Computed values

crystal, system, theory, remark, result
diamond (C), "substitutional Y dopant (Y_C), charge +2, spin 3/2, about C3v symmetry, nucleus: C with 4 C at 1.52 to 1.54 Å, 3.57 Å from the atom with the most spin, mean of 6 alike", HSE, the ground state is unsure, isotropic ¹³C hyperfine coupling constant 4.87 MHz; b(¹³C) (where A∥ = a + 2b) 0.85 MHz; Voronoi atomic spin population ρ 0.018 electrons; net s-electron spin within the atom's projector augmented-wave sphere 0.002 electrons; p-orbital spin population in the atom's PAW sphere 0.011 electrons
4H-SiC, "C-Si pair (Cᵢ–Si_C), 4H polytype, charge +1, spin 1/2, on the quasi-cubic site of C, about Cs symmetry, nucleus: C with 4 Si at 1.85 to 1.89 Å, 3.97 Å from the atom with the most spin, mean of 2 alike", DD-PBE0 on HSE06 geometries, this charge is never the stable one, isotropic ¹³C hyperfine coupling constant 9.49 MHz; b(¹³C) (where A∥ = a + 2b) 1.59 MHz; Voronoi atomic spin population ρ 0.015 electrons